Computed values

GGA-PBE run on monoclinic HfSiN2O in Cc, monoclinic finished: conduction-band effective mass = 0.83 mₑ
vdW-DF2 run on YLuSi2O7 in C2, +0.8% biaxial strain in the (001) plane finished: conduction-band effective mass = 0.52 mₑ
GGA-PBE run on orthorhombic Ta2O5 in Cmmm, orthorhombic, -3% biaxial strain parallel to (001) (remark: doubtful) finished: conduction-band effective mass = 0.40 mₑ
GGA-PBEsol run on monoclinic GaAlIn2N4 in Cm, monoclinic, +0.5% biaxial strain parallel to (100) finished: conduction-band effective mass = 0.11 mₑ
PBE+D3(BJ) run on Pb2ZrGeO6 in Amm2, Amm2 order with 50% unlike pairs finished: conduction-band effective mass = 0.43 mₑ
PBE+U run on Pb3ZrTi2O9 in P4mm finished: conduction-band effective mass = 1.09 mₑ
LDA run on orthorhombic ordered Sc0.8In0.2N in Immm, orthorhombic, under uniaxial strain of +2.4% in the [001] direction, other dimensions fixed finished: conduction-band effective mass = 0.29 mₑ
RPBE run on rhombohedral Li7SbO6 in R3, rhombohedral, [1-100]–[11-20] shear strain: +2.4% finished: conduction-band effective mass = 0.67 mₑ